- Ba<sub>2</sub>TiSnO<sub>6</sub> in No. 38: DFT-r2SCAN volumetric mass density 6.55 g/cm3, ΔE vs. competing phases 0 meV/atom, atomization energy per atom 5.84 eV atom⁻¹
- Cmce Ga(001) on P-3m1 MgI2(01-11): r2SCAN+rVV10 minimum atom–atom distance between film and substrate 3.05 Å, interface dipole -0.123 eV
- InGaAs (In content 56.25%)/In<sub>0.1875</sub>Al<sub>0.6875</sub>Ga<sub>0.125</sub>As<sub>0.5625</sub>Sb<sub>0.4375</sub> heterostructure, pseudomorphic on In<sub>0.625</sub>Al<sub>0.375</sub>As(001): HSE06 + spin-orbit coupling conduction band lineup (In<sub>0.1875</sub>Al<sub>0.6875</sub>Ga<sub>0.125</sub>As<sub>0.5625</sub>Sb<sub>0.4375</sub> measured from In<sub>0.5625</sub>Ga<sub>0.4375</sub>As) 1.01 eV, valence band lineup (In<sub>0.5625</sub>Ga<sub>0.4375</sub>As measured from In<sub>0.1875</sub>Al<sub>0.6875</sub>Ga<sub>0.125</sub>As<sub>0.5625</sub>Sb<sub>0.4375</sub>) -0.0343 eV, calculated band gap of In<sub>0.5625</sub>Ga<sub>0.4375</sub>As 0.540 eV, calculated band gap of In<sub>0.1875</sub>Al<sub>0.6875</sub>Ga<sub>0.125</sub>As<sub>0.5625</sub>Sb<sub>0.4375</sub> 1.51 eV
- rhombohedral BaTiF<sub>6</sub> (10-10) on orthorhombic YF<sub>3</sub> (101): r2SCAN+rVV10 with HSE06 band edges valence band lineup (BaTiF<sub>6</sub> measured from YF<sub>3</sub>) -0.276 eV, conduction band lineup (BaTiF<sub>6</sub> measured from YF<sub>3</sub>) -3.95 eV
- Fm-3m LiBr(110) on Ia-3 Y2O3(110): r2SCAN+rVV10 interface separation energy 1.19 J/m², minimum atom–atom distance between film and substrate 1.86 Å, interface dipole 2.88 eV
- cubic LiBr (100) on orthorhombic Sc<sub>2</sub>S<sub>3</sub> (001), fit 2: r2SCAN+rVV10 with HSE06 band edges valence band lineup (LiBr measured from Sc<sub>2</sub>S<sub>3</sub>) -1.15 eV, conduction band lineup (LiBr measured from Sc<sub>2</sub>S<sub>3</sub>) 3.05 eV
- hexagonal AlN (10-10) with a hexagonal Hf<sub>5</sub>Ge<sub>3</sub> (0001) overlayer: r2SCAN+rVV10 minimum atom–atom distance between film and substrate 2.17 Å, interface dipole -0.160 eV
- Sc<sub>6</sub>Ga<sub>2</sub>C in No. 225: DFT-r2SCAN (remark: the magnetic order is undecided) magnetic moment per atom 0.12 μB per atom
- PdS2 on HfSe2: HSE06 with r2SCAN's spin-orbit shift calculated band gap of HfSe<sub>2</sub> 1.13 eV, calculated band gap of PdS<sub>2</sub> 2.21 eV
- P63/mmc Ti(10-11) on Fm-3m BaO(100): r2SCAN+rVV10 with HSE06 band edges (remark: this method failed a lab check: a barrier's change between two metals on one substrate) n-type Schottky barrier height 0.142 eV, p-type Schottky barrier height 3.08 eV
- tetragonal NbP (101) with a rutile IrO<sub>2</sub> (110) overlayer: r2SCAN+rVV10 interface separation energy 3.09 J/m², minimum atom–atom distance between film and substrate 1.64 Å, work function difference (IrO<sub>2</sub> minus NbP) 1.51 eV
- PtSeS/ZrS<sub>2</sub> heterobilayer: HSE06 with r2SCAN's spin-orbit shift calculated band gap of ZrS<sub>2</sub> 1.98 eV, calculated band gap of PtSeS 2.11 eV